DFT results

cubic AuBi in Fm-3m / PBEsol / DOS within ~0.2 eV of EF 0.478 states/eV per atom / average vF 13.03 10⁵ m/s